Simulation summary

Q: What does MACE-MPA-0 (machine-learned potential) give for ZnCdSi$_2$As$_4$ in I$\bar{4}$?
A: The lowest optical phonon at the zone centre (negative if imaginary) is 55.88 cm⁻¹.

Task: estimate the r2SCANh result for Pb$_2$AlNbO$_6$ in Fm$\bar{3}$m.
Answer: calculated smallest direct gap 4.062 eV

Task: estimate the EAM (force field) result for Co$_2$Pt$_4$AuNi in P4mm.
Answer: shear modulus (Hill average) 51.12 GPa, Young's modulus (Hill average) 142.2 GPa, elastic constant C11 329.1 GPa, elastic constant C12 171.8 GPa, elastic constant C13 197.7 GPa and elastic constant C33 212.1 GPa

Task: estimate the PET-OMat-S (machine-learned potential) result for Ni5TlAs in P4/mmm.
Answer: shear modulus (Hill average) 48.22 GPa, Young's modulus (Hill average) 130.5 GPa, elastic constant C11 196.5 GPa, elastic constant C12 126.7 GPa, elastic constant C13 122.0 GPa and elastic constant C33 203.7 GPa

Task: estimate the GLLB-SC result for C16H4F6P2Se2 in P-1.
Answer: electron effective mass 4.79 m_e

Task: estimate the MGGAC result for FeN3O3Br in P63mc (at 2 GPa) (remark: doubtful).
Answer: electron effective mass 5.19 m_e

Q: What does WC give for Ag2ReCl6 in Fm-3m?
A: The onset of strong absorption (10 per μm) is 2.106 eV, the reflectance at 589 nm is 26.20 %, the refractive index at 589 nm is 3.017, the extinction coefficient at 589 nm is 0.465, the refractive index at 193 nm is 1.899 and the extinction coefficient at 193 nm is 0.996.

Q: What does LDA give for famatinite-type In$_{0.75}$Ga$_{0.25}$As?
A: The formation energy is -0.23 eV/atom.